crystal; symmetry; system; theory; remark; result
tetragonal iridium (Ir); I4/mmm; -; PBEsol; -; DOS within ~0.4 eV of EF 0.946 states/eV per atom
monoclinic K2Cd2STe2; C2/m; -; r2SCAN; -; elastic Debye temperature θD 145.8 K
cubic Ag4InBi; F-43m; neutral In on the Bi site, 24-atom cell; HSE06; -; calculated E_LUMO − E_HOMO 0.000 eV
rhombohedral FeAlF6; R-3; -; PBEsol+DMFT; -; "highest long-lived on-site d-electron moment in the paramagnetic (PM) phase 4.812 μB; max. instantaneous d moment 4.829 μB"
orthorhombic InAl3PAs3; Pmm2; neutral As on the P site, 32-atom cell, from the pure elements; HSE06; -; defect formation enthalpy ΔHf 0.14 eV
tetragonal Co8Cu(001); I4/mmm; 7.0 Å film; BEEF-vdW; -; "DOS within ~0.2 eV of EF 1.151 states/eV per atom; spin polarization near EF -74.56 %; maximum site-projected spin moment 1.830 μB"
triclinic Sc3Si5; P1; -; r2SCAN; -; "a 5.327 Å; cell length b 6.914 Å; cell length c 8.429 Å"
ZrBrCl; -; 2D slab; HSE06; -; electron affinity χ 3.70 eV
monoclinic Mn2Sn3O8; C2/m; -; WC; doubtful: it includes the strain energy of another functional's geometry; formation energy from the elements -1.49 eV atom⁻¹
tetragonal Zr5Rh4Cu(110); P4/mmm; 7.0 Å film; r2SCAN; -; DOS within ~0.2 eV of EF 0.662 states/eV per atom
monoclinic Ti2Pt3S5Se5; Cm; 2D slab, 1 layer; rVV10; doubtful; electron affinity χ 5.16 eV
triclinic BaVSnF6; P1; -; PBEsol+DMFT; -; "highest long-lived on-site d-electron moment in the paramagnetic (PM) phase 2.953 μB; max. instantaneous d moment 2.997 μB"
orthorhombic MnFeCo3Ni3; Pmmm; -; r²SCAN+rVV10; -; "DOS within ~0.4 eV of EF 0.690 states/eV per atom; spin polarization near EF -55.12 %; maximum site-projected spin moment 3.522 μB"
monoclinic ordered Cd0.375Hg0.625Te; Cm; -; HSE06; -; "calculated widest band gap in the vicinity of the Fermi level 0.396 eV; calculated E_LUMO − E_HOMO 0.396 eV"
rhombohedral Rb4MnBr6; R-3c; neutral H at an interstitial site, 44-atom cell, from the pure elements; r2SCAN; -; defect formation enthalpy ΔHf 1.49 eV
cubic tungsten mononitride (WN); Pm-3m; N-site O, 1 in 12; HSE12; -; DOS within ~0.4 eV of EF 0.181 states/eV per atom
Sr3Nb2O7; I4/mmm; neutral Nb interstitial, 24-atom cell; PBEsol; -; DOS within ~0.4 eV of EF 0.472 states/eV per atom
trigonal U2AsN2(11-20); P-3m1; 5.7 Å film; MACE-MPA-0 (machine-learned potential); -; γ_surf 1.29 J/m^2
orthorhombic AgCu6(100); Immm; 6.6 Å film; HISS; doubtful: it includes the strain energy of another functional's geometry; γ_surf 1.34 J/m^2
B2 IrAl; Pm-3m; Mo substituting for Al, 1 in 16; PBEsol; -; energy of substitution 3.79 eV
fcc cobalt metal; -; substitutional Zr dopant, 1 in 27; AM05; -; "DOS within ~0.4 eV of EF 1.164 states/eV per atom; spin polarization near EF -60.34 %; maximum site-projected spin moment 1.627 μB"
monoclinic Rh3IrGe4; Pm; neutral C at an interstitial site, 32-atom cell, from the pure elements; PET-OMat-S (machine-learned potential); -; defect formation enthalpy ΔHf 2.31 eV
IrCo2Pt; R-3m; (11-20) surface, 7.9 Å film; HSE06; doubtful: it includes the strain energy of another functional's geometry; γ_surf 2.06 J/m^2
hexagonal ordered In1.5Al0.5O3(11-20); P-6m2; 5.1 Å film; HISS; -; ionization energy 7.27 eV